Calculated properties

marcasite-type NiAs₂ was studied in rSCAN, where its density of electronic states g(E) within roughly 0.4 eV on either side of the Fermi level equals 0.340 states/eV per atom.

NbSSe (P63mc) was studied in PBE+D3(BJ), where its mean atomic volume equals 20.1 Å³ per atom.

LiPbN (P4₂/mmc) was studied in DFT (PBE), where its a-axis length equals 3.855 Å, its unit-cell edge length c equals 6.974 Å, its crystal density equals 7.311 g/cc, its average nearest-neighbour interatomic distance equals 2.151 Å and its mean nearest-neighbour (NN) distance of lead for a coordination number of 4 equals 2.599 Å.

TaW (Cmmm) was studied in DFT (PBE), where its a-axis length equals 3.240 Å, its unit-cell edge length b equals 4.625 Å, its unit-cell edge length c equals 4.544 Å, its crystal density equals 17.79 g/cc, its average nearest-neighbour interatomic distance equals 2.790 Å and its minimum distance between any two atoms equals 2.790 Å.

a (001)-oriented Ta₂VC₃ surface (Immm) (4.6 Å thick film) was studied in DFT (r2SCAN) (remark: doubtful: it includes the strain energy of another functional's geometry), where its surface energy γ equals 3.73 J m⁻².

a (100)-oriented Ni₂Cu₃ surface (C2/m) (3.6 Å thick film) was studied in r²SCAN+rVV10 (remark: doubtful: it includes the strain energy of another functional's geometry), where its surface energy γ equals 2.30 J m⁻².

Within DFT (PBE), a (112̄0)-oriented ordered PbTe₀.₅S₀.₅ surface (R3̄m) (8.9 Å thick film) is found to have an E_vac − E_CBM of 3.53 eV.

Within DFT (PBE), Si4GeC3 (P-43m) is found to have a Voigt–Reuss–Hill shear modulus of 107.7 GPa, a Hill Young's modulus E_H of 261.5 GPa, a mixing enthalpy with respect to F4̄3m SiGe and F4̄3m SiC of 403.3 meV atom⁻¹, a ν_VRH of 0.214, an empirical-model Hv of 16.26 GPa and a longitudinal wave velocity of the polycrystalline aggregate of 9.111 km s⁻¹.

β-AgI (P63mc) was studied in DFT (PBEsol), where its a-axis length equals 4.558 Å and its unit-cell edge length c equals 7.451 Å. In experiments on it, a = 4.592, c = 7.51 Å (wurtzite).

IrPt₃Si₄ (Pm) was studied in DFT (r2SCAN), where its heat of formation equals -0.74 eV atom⁻¹.

Within DFT (PBE), a (010)-oriented TiMo₂ surface (Fmmm) (4.6 Å thick film) is found to have a work function φ of 4.46 eV.

Within HSEsol, KLiTe (P4/nmm) is found to have a computed largest gap near E_F of 3.272 eV and a computed energy gap between occupied and unoccupied states of 3.272 eV.

Ga_Si in SiGe₂C (P4̄m2) (1/8 substitution) was studied in rSCAN (remark: doubtful: it includes the strain energy of another functional's geometry), where its substitutional energy equals 0.44 eV.

Within DFT (PBEsol), a (001) film of HfC (about 12 Å thick, with V for the outermost Hf) is found to have a work function φ of 4.55 eV.

Within DFT (PBEsol), the (0001) surface of 4H-Ge (P63/mmc) (13.3 Å film, hydrogen-capped) is found to have an E_vac − E_CBM of 4.04 eV.

GaAl4P5 (I-4m2) was studied in revPBE+D3(BJ), where its computed E_gap equals 1.70 eV.

Within DFT (PBEsol), InVC2 (P63mc) is found to have a lowest optical phonon frequency at Γ (imaginary shown as negative) of 51.43 1/cm and a ⟨ε_∞⟩ of 17.22.

Zr₃ScB₂C₄ (Amm2) was studied in PET-OMAD-S (machine-learned potential), where its mean atomic volume equals 11.6 Å³ per atom.

Within RPBE+D3, neutral V_Al (next to 1 As, 1 P and 2 Sb) in Al₃PAsSb (Cm) (54-site supercell, all Δμ = 0 relative to the elemental phases) (remark: doubtful: it includes the strain energy of another functional's geometry) is found to have an E_form of 2.57 eV.

ordered Ti₀.₂₅Zr₀.₇₅S₂ (R3̄m) was studied in DFT (PBEsol), where its mean atomic volume equals 21.7 Å³ per atom.

Within PBE+D3(BJ), a neutral S-on-Mo antisite in WMoSSe3 (P3m1) (24-atom cell) (remark: doubtful: the moment doesn't fit the electron count, so bands are partly filled on this k-mesh) is found to have a M_tot per cell of 0.610 μB and a largest atomic spin magnetic moment of 0.061 μB.

Within EAM (force field), a (100)-oriented ordered W₀.₅Mo₀.₅ surface (Cmmm) (7.8 Å thick film) is found to have a surface energy γ of 2.77 J m⁻².

The (11-20) surface of GaAl2Sb3 (P3m1) (6.6 Å film) was studied in DFT (PBEsol) (remark: doubtful: it includes the strain energy of another functional's geometry), where its surface energy γ equals 0.65 J m⁻².

a (112̄0)-oriented TiTaC surface (R3m) (7.7 Å thick film) was studied in DFT (PBEsol), where its density of electronic states g(E) within roughly 0.2 eV on either side of the Fermi level equals 0.910 states/eV per atom.